* 5-fold site on the ScF3(100) surface, reaction Sc(acnac)3* → Sc vacancy + Sc(acnac)3(g) (acnac = 4-iminopent-2-en-2-olate) at a top Sc atom (originally bonded to 5 F), simulation cell with a 1.62 nm² cross-section parallel to the surface: HSE06-D3(BJ)//r²SCAN+rVV10 (remark: not checked against measurements; a state may be metastable; crowded by its periodic images; includes a rearrangement of the surface; the vacancy's form may be peculiar to r2SCAN+rVV10) energy to desorb the etch product 4.18 eV
* MnCl2(10-14), reaction Mn(N2H4)2* + 2 Cl* → Mn vacancy + MnCl2(N2H4)2(g) at a top Mn atom (originally bonded to 5 Cl), 1.58 nm² cell: r²SCAN+rVV10 (remark: not checked against measurements) energy to desorb the etch product 3.12 eV
* β-PbF2(111), reaction Pb(HCOO)* + F* → Pb vacancy + PbF(HCOO)(g) at a top Pb atom (originally bonded to 7 F), 1.35 nm² cell: rev-vdW-DF2//r²SCAN+rVV10 (remark: not checked against measurements; may include a rearrangement of the surface; the vacancy's form may be peculiar to r2SCAN+rVV10) energy to desorb the etch product 2.59 eV
* HfO2(-111) (monoclinic, fluorinated surface, 18.3 F/nm²), reaction Hf(CF3COO)4* → Hf vacancy + Hf(CF3COO)4(g) at a top Hf atom (originally bonded to 6 F; already out on the surface, 6.3 Å from its lattice site), restructured surface, 1.31 nm² supercell: rev-vdW-DF2//r²SCAN+rVV10 (remark: not checked against measurements; crowded by its periodic images; includes a rearrangement of the surface; the surface has many rebuilt forms, and lower ones may exist; the surface is metastable, as it has a lower form) energy to desorb the etch product 3.75 eV
* CuCl(110), reaction Cu(N2H4)2* + Cl* → Cu vacancy + CuCl(N2H4)2(g) at a top Cu atom (originally bonded to 3 Cl), simulation cell with a 1.60 nm² cross-section parallel to the surface: RPBE//r²SCAN+rVV10 (remark: not checked against measurements; the whole slab distorted, so it may not be the real surface) energy to desorb the etch product 0.65 eV
* LaF3(0001), reaction La(CF3COO)* + 2 F* → La vacancy + LaF2(CF3COO)(g) at a top La atom (originally bonded to 9 F), simulation cell with a 1.33 nm² cross-section parallel to the surface: RPBE//r²SCAN+rVV10 (remark: not checked against measurements) energy to desorb the etch product 2.45 eV
* fluorinated α-Al2O3(0001) with 10.2 F/nm², reaction Al(CH3CN)* + 3 F* → Al vacancy + AlF3(CH3CN)(g) at a top Al atom (originally bonded to 3 F and 3 O), restructured surface, 1.37 nm² supercell: r²SCAN+rVV10 (remark: not checked against measurements; the surface has many rebuilt forms, and lower ones may exist) energy to desorb the etch product 5.37 eV
* MgF2(110), reaction Mg(PEt3)* + 2 F* → Mg vacancy + MgF2(PEt3)(g) at a top Mg atom (originally bonded to 5 F), 1.58 nm² cell: ωB97M-V//r²SCAN+rVV10 (remark: not checked against measurements) energy to desorb the etch product 6.46 eV
* HfF4(100) with one added HfF4 unit, reaction HfBr4* → HfBr4(g) at the added Hf atom (originally bonded to 6 F), simulation cell with a 1.52 nm² cross-section parallel to the surface: RPBE//r²SCAN+rVV10 (remark: not checked against measurements; a state may be metastable) energy to desorb the etch product -0.36 eV
* α-PdCl2 (110), reaction PdI2* → Pd vacancy + PdI2(g) at a top Pd atom (originally bonded to 4 Cl), simulation cell with a 1.55 nm² cross-section parallel to the surface: RPBE//r²SCAN+rVV10 (remark: not checked against measurements; another spin state is close in energy) energy to desorb the etch product 2.33 eV
* MgCl2(10-14), reaction Mg(OH)2* → Mg vacancy + Mg(OH)2(g) at a top Mg atom (originally bonded to 5 Cl), 1.56 nm² cell: rev-vdW-DF2//r²SCAN+rVV10 (remark: not checked against measurements) energy to desorb the etch product 4.58 eV
* β-phase ZrF4(100) with a single added ZrF4 unit, reaction Zr(tfac)3* + F* → ZrF(tfac)3(g) (tfac = trifluoroacetylacetonate) at the added Zr atom (originally bonded to 6 F), simulation cell with a 1.54 nm² cross-section parallel to the surface: RPBE//r²SCAN+rVV10 (remark: not checked against measurements; crowded by its periodic images) energy to desorb the etch product -0.91 eV